DFT results

Task: estimate the Meep, on r2SCAN+U with the gap of HSE06 result for Ni4TaNb3Sb4O24 (P2) (gap: HSE06, wavelength: 193, period: 100, width: 30, height: 170).
Answer: wire-grid polarizer extinction ratio at 193 nm 51.5 dB and transmission of the wire grid at 193 nm 24 %

Task: estimate the Meep, on r2SCAN+U with the gap of HSE06 result for Nd$_2$WO$_6$ (P2$_1$2$_1$2$_1$).
Answer: wire-grid polarizer extinction ratio at 193 nm 46.0 dB and transmission of the wire grid at 193 nm 28 %

Q: What does Meep, on r2SCAN with the gap of HSE06 give for Ba$_2$SrCa$_2$Ge$_2$N$_6$ (C2/c) (gap: HSE06, wavelength: 193, period: 100, width: 30, height: 150)?
A: The wire-grid polarizer extinction ratio at 193 nm is 42.6 dB and the transmission of the wire grid at 193 nm is 26 %.

Q: What does Meep, on r2SCAN with the gap of HSE06 give for Ba$_2$Fe$_4$OS$_5$ (Pmm2)?
A: The wire-grid polarizer extinction ratio at 193 nm is 23.2 dB and the transmission of the wire grid at 193 nm is 35 %.

Q: What does Meep, on r2SCAN with the gap of G0W0 from r2SCAN give for Ba$_2$RuH$_6$ (Fm$\bar{3}$m) (gap: G0W0, wavelength: 193, period: 100, width: 30, height: 150)?
A: The wire-grid polarizer extinction ratio at 193 nm is 36.6 dB and the transmission of the wire grid at 193 nm is 24 %.

Q: What does Meep, on r2SCAN+rVV10 with the gap of HSE06 give for Cd$_2$Sn$_5$O$_9$Te$_2$ (P1) (gap: HSE06, wavelength: 193, period: 100, width: 30, height: 150)?
A: The wire-grid polarizer extinction ratio at 193 nm is 24.5 dB and the transmission of the wire grid at 193 nm is 29 %.

Task: estimate the Meep, on r2SCAN with the gap of HSE06 result for SrMg$_2$InGaN$_4$ (P4$_2$/m).
Answer: wire-grid polarizer extinction ratio at 193 nm 39.3 dB and transmission of the wire grid at 193 nm 28 %

Q: What does Meep, on r2SCAN with the gap of HSE06 give for Cs$_4$PrDy$_2$BiSeS$_7$ (P3m1)?
A: The wire-grid polarizer extinction ratio at 193 nm is 42.5 dB and the transmission of the wire grid at 193 nm is 27 %.

Task: estimate the Meep, on r2SCAN+rVV10 result for La4O (Pm-3m).
Answer: wire-grid polarizer extinction ratio at 193 nm 2.8 dB and transmission of the wire grid at 193 nm 16 %

Task: estimate the Meep, on r2SCAN with the gap of HSE06 result for LiMg$_5$Sn$_5$VN$_{12}$ (Pc).
Answer: wire-grid polarizer extinction ratio at 193 nm 39.2 dB and transmission of the wire grid at 193 nm 26 %

Task: estimate the Meep, on r2SCAN+rVV10 with the gap of HSE06 result for BaBi2O4 (P-1).
Answer: wire-grid polarizer extinction ratio at 193 nm 42.4 dB and transmission of the wire grid at 193 nm 27 %

Task: estimate the an index that was given by hand result for Ca$_7$Pd$_3$O$_{12}$ (C2) (gap: HSE06, wavelength: 193, period: 100, width: 30, height: 150) (remark: a lower bound, with an index that was given by hand).
Answer: wire-grid polarizer extinction ratio at 193 nm 64.4 dB

Task: estimate the Meep, on r2SCAN with the gap of HSE06 result for CaAgI$_3$ (R$\bar{3}$).
Answer: wire-grid polarizer extinction ratio at 193 nm 35.8 dB and transmission of the wire grid at 193 nm 26 %

Task: estimate the Meep, on r2SCAN with the gap of HSE06 result for Na$_2$AgPS$_4$ (P2$_1$).
Answer: wire-grid polarizer extinction ratio at 193 nm 37.6 dB and transmission of the wire grid at 193 nm 26 %

Task: estimate the Meep, on r2SCAN+D4 result for Zr$_4$N$_3$Cl$_2$ (P$\bar{3}$m1).
Answer: wire-grid polarizer extinction ratio at 193 nm 33.6 dB and transmission of the wire grid at 193 nm 26 %

Q: What does Meep, on r2SCAN with the gap of G0W0 from r2SCAN give for DyBi$_2$O$_4$Cl (P4/mmm) (gap: G0W0, wavelength: 193, period: 100, width: 30, height: 150)?
A: The wire-grid polarizer extinction ratio at 193 nm is 47.4 dB and the transmission of the wire grid at 193 nm is 15 %.

Task: estimate the Meep, on r2SCAN with the gap of HSE06 result for SnGe2N4 (R-3m).
Answer: wire-grid polarizer extinction ratio at 193 nm 16.0 dB and transmission of the wire grid at 193 nm 21 %

Task: estimate the Meep, on r2SCAN with the gap of HSE06 result for GaAlN$_2$ (Pna2$_1$).
Answer: wire-grid polarizer extinction ratio at 193 nm 8.7 dB and transmission of the wire grid at 193 nm 46 %

Task: estimate the Meep, on r2SCAN result for Pd19Pt2Au6O30 (Immm).
Answer: wire-grid polarizer extinction ratio at 193 nm 28.7 dB and transmission of the wire grid at 193 nm 27 %

Q: What does Meep, on r2SCAN with the gap of HSE06 give for GdYO$_2$Te (I4mm)?
A: The wire-grid polarizer extinction ratio at 193 nm is 25.6 dB and the transmission of the wire grid at 193 nm is 29 %.

Q: What does Meep, on r2SCAN with the gap of HSE06 give for Mg19Zn8N18 (P31m)?
A: The wire-grid polarizer extinction ratio at 193 nm is 29.4 dB and the transmission of the wire grid at 193 nm is 28 %.

Q: What does Meep, on r2SCAN with the gap of HSE06 give for CaPd$_3$Ti$_4$O$_{12}$ (Im$\bar{3}$)?
A: The wire-grid polarizer extinction ratio at 193 nm is 30.5 dB and the transmission of the wire grid at 193 nm is 26 %.

Q: What does Meep, on r2SCAN give for Fe$_5$TiO$_8$ (R$\bar{3}$m)?
A: The wire-grid polarizer extinction ratio at 193 nm is 29.5 dB and the transmission of the wire grid at 193 nm is 30 %.

Task: estimate the Meep, on r2SCAN with the gap of HSE06 result for AgFe$_2$Se$_3$ (Pnma).
Answer: wire-grid polarizer extinction ratio at 193 nm 35.3 dB and transmission of the wire grid at 193 nm 30 %